Simulation summary

C-doped Σ7 (321)[-111] symmetric tilt grain boundary in fcc Cu (most energetically favourable site, 1 impurity atom per 0.96 nm²) was studied in r2SCAN, where its r_min(C–Cu) measured from the solute equals 1.98 angstrom, its Bader charge of solute C equals -1.00 e and its V_Voronoi of the C solute equals 7.9 Å3.